compound; space group; case; experiment; method; calculated bandgap [eV]
O5S2Sm2Ti2 (101); I4/mmm, No. 139; film thickness 3.7 Å; bulk O5S2Sm2Ti2 (I4/mmm): band gap 2.0 eV (approximate value); DFT (PBEsol); 0.00